First-principles data

- Zr5Ga2Sb in Fmmm, orthorhombic, Sn dopant on a Sb site, substituted fraction x = 1/4: HSE06 density of states N(E) averaged over approximately EF ± 0.4 eV 0.835 states/eV per atom
- fluorite-type PtAl2 in Fm-3m, (311) surface, 14.2 Å film: r²SCAN mean nearest-neighbour (NN) spacing 2.506 angstrom, film thickness (nucleus to nucleus) 13.06 angstrom, minimum interatomic distance 2.441 angstrom
- ordered SrS0.25Se0.75 in Cmmm, orthorhombic: r²SCAN volume per atom 30.1 A^3/atom
- AuAg5Te8 in I-4, tetragonal, neutral Ag self-interstitial, supercell of 28 atoms: r²SCAN largest displacement magnitude among host-lattice atoms 0.086 angstrom